formula & symmetry & case & method & remark & result \\
\hline
orthorhombic germanium selenide & - & calcium on the germanium site, under the most favourable growth conditions for the dopant, Δμ_Ca = -4.2 eV and Δμ_Ge = 0 eV relative to the elemental phases & r²SCAN+rVV10 with HSE06 band edges & not checked against measurements & formation energy (charge 0, Fermi level at VBM) 0.62 eV; E$_{form}$ (E$_F$ at midgap) 0.62 eV \\
Zn2SnO4 & P4122 & Ti on Zn's site, on the 4a site with 6 O neighbours at a mean 2.13 Å, in the growth that favours it most, with chemical potentials relative to the elements of -4.46 eV for Ti and -0.48 eV for Zn & r²SCAN with HSE06 band edges + a polaron self-interaction correction & not checked against measurements & formation energy (charge +1, Fermi level at VBM) -2.58 eV \\
ordered ZnSe$_{0.25}$S$_{0.75}$ & No. 215 & iodine on the selenium site, chemically ordered alloy, growth conditions giving the lowest formation energy, Δμ(I) = -1.06 eV, Δμ(Se) = -1.7 eV with respect to elemental I and Se & r²SCAN with HSE06 band edges + a hydrogenic model with r²SCAN's band mass & not checked against measurements & formation energy (charge 0, Fermi level at VBM) 1.94 eV \\
ordered In$_{0.5}$Al$_{0.5}$P & No. 115 & selenium on the phosphorus site, under the most favourable growth conditions for the dopant, Δμ_Se = -0.83 eV and Δμ_P = -0.22 eV relative to the elemental phases & r²SCAN with HSE06 band edges & not checked against measurements & formation energy (charge +1, Fermi level at VBM) -0.81 eV; E$_{form}$ (E$_F$ at midgap) 0.32 eV \\
ceria (CeO2) & Fm-3m & Au on Ce's site, with the pure elements as reservoirs & HSE06 & a lower state may be missing; a hybrid suits this metal reservoir poorly; not checked against measurements & formation energy (charge -3, Fermi level at VBM) 21.09 eV \\
ordered In$_{0.25}$Al$_{0.75}$As & No. 215 & germanium on the arsenic site, chemically ordered alloy, growth conditions giving the lowest formation energy, Δμ(Ge) = 0 eV, Δμ(As) = -0.78 eV with respect to elemental Ge and As & r²SCAN with HSE06 band edges & the defect may not keep this charge in a larger cell; not checked against measurements & formation energy (charge +2, Fermi level at VBM) 1.86 eV \\
ferroelectric lithium niobate & No. 161 & iron on the lithium site, using elemental reference phases for the atomic chemical potentials & HSE06 & a hybrid suits this metal reservoir poorly; not checked against measurements & formation energy (charge +1, Fermi level at VBM) -1.99 eV; formation energy (charge 0, Fermi level at VBM) 2.67 eV; formation energy (charge -1, Fermi level at VBM) 7.48 eV \\
hafnium silicate (HfSiO$_4$) & No. 141 & tungsten interstitial, at the chemical-potential limit giving the lowest formation energy, Δμ(W) = 0 eV (elemental reference) & r²SCAN with HSE06 band edges & a lower state may be missing; an unsure finite-size correction; not checked against measurements & formation energy (charge +4, Fermi level at VBM) -5.55 eV \\